At the DFT (PBE) level, InBAs₂ (P4̄m2, No. 115) shows a lowest optical phonon at the zone centre (negative if imaginary) of 72.98 cm⁻¹. At the PET-OMat-S (machine-learned potential) level, Hf₂Si₂CGe₃ (Amm2, No. 38) shows a lowest optical phonon at the zone centre (negative if imaginary) of -71.27 cm⁻¹. According to PBE+D3(BJ), Li₃Cd (Fm3̄m, No. 225) has a lowest optical phonon at the zone centre (negative if imaginary) of 202.1 cm⁻¹. According to DFT (PBEsol), CsAgO (Cmcm, No. 63) (on the lattice of CsAuO) has a lowest optical phonon at the zone centre (negative if imaginary) of -25.82 cm⁻¹ and a mean electronic relative permittivity of 3.599. At the MACE-MPA-0 (machine-learned potential) level, V₆RuGe (Pm3̄, No. 200) shows a lowest optical phonon at the zone centre (negative if imaginary) of 116.1 cm⁻¹. According to PET-OMat-S (machine-learned potential), t-ZrO₂ (-1.5% uniaxial strain along [001]) has a lowest optical phonon at the zone centre (negative if imaginary) of 99.53 cm⁻¹. According to DFT (LDA), HgSb₃ (Pm3̄m, No. 221) has a lowest optical phonon at the zone centre (negative if imaginary) of -56.00 cm⁻¹. According to EAM (force field), FeCoPt2 (F-43m) has a lowest optical phonon at the zone centre (negative if imaginary) of 145.9 cm⁻¹. According to SevenNet-l3i5 (machine-learned potential), TiCd2 (P63/mmc) has a lowest optical phonon at the zone centre (negative if imaginary) of -29.63 cm⁻¹. According to PET-MAD-S 1.6 (machine-learned potential), AuInSe₂ (P3m1, No. 156) has a lowest optical phonon at the zone centre (negative if imaginary) of 27.25 cm⁻¹. According to DFT (r2SCAN), orthorhombic perovskite LaScO₃ (+4.5% uniaxial strain along [100]) has a lowest optical phonon at the zone centre (negative if imaginary) of 87.73 cm⁻¹. According to DFT (PBEsol), ZrTiO₄ (I4₁/amd, No. 141) has a lowest optical phonon at the zone centre (negative if imaginary) of 103.2 cm⁻¹ and a mean electronic relative permittivity of 5.226. According to SevenNet-0 (machine-learned potential), L10 CoNi (P4/mmm) (at 15 GPa) has a lowest optical phonon at the zone centre (negative if imaginary) of 223.2 cm⁻¹. At the DFT (PBEsol) level, altaite (PbTe) (-1.2% uniaxial strain along [001]) shows a lowest optical phonon at the zone centre (negative if imaginary) of 42.04 cm⁻¹. According to PET-MAD-S 1.6+D3(BJ) (machine-learned potential), AlB3N4 (Imm2) has a lowest optical phonon at the zone centre (negative if imaginary) of -203.1 cm⁻¹. According to PET-OMat-S+D3(BJ) (machine-learned potential), H₄MgZnO₄ (C2/m, No. 12) has a lowest optical phonon at the zone centre (negative if imaginary) of 142.4 cm⁻¹.